First-principles data

| Formula | Symmetry | Case | experiment | Method | Remark | Theoretical band-gap energy [eV] |
|---|---|---|---|---|---|---|
| tetragonal Zr2CoNiPb2 | P-4m2, tetragonal | - | - | WC | - | 0.00 |
| tetragonal SrMoS4 | I4_1/amd, tetragonal | (001) plane strained biaxially by +4.5%, remaining dimensions unchanged | - | M06-SX | - | 2.27 |
| trigonal HfMo3V2N6 | P3m1, trigonal | - | - | optB88-vdW | - | 0.00 |
| trigonal Ga2Al4P5As | P3m1, trigonal | (0001) plane strained biaxially by -4.5% | - | DD-RSH-CAM | - | 1.39 |
| IrCoGe2Si2 | R-3m | - | - | PBEsol | - | 0.00 |
| trigonal PdCo2PtSn2 | P3m1, trigonal | at the lattice parameters of PdCo2PtGe2 | - | HSE06 | - | 0.00 |
| rhombohedral LaSiO | R-3m, rhombohedral | - | - | WC | - | 0.47 |
| trigonal YSc2S3 | P-3m1, trigonal | - | - | HSE06 | - | 0.00 |
| Mn2PdAuSb2 | P-4m2 | - | - | PBEsol | - | 0.00 |
| YIG (Y3Fe5O12) | - | - | band gap 2.8 eV | HSE06 | doubtful: the run may have ended in a false, metastable or unconverged electronic or spin state | 3.14 |
| orthorhombic AlO | Imm2, orthorhombic | (010) plane strained biaxially by -2% | - | LDA | - | 2.13 |
| tetragonal Ti2TaNbNi2Ga10 | I4/mmm, tetragonal | - | - | HSE06 | - | 0.00 |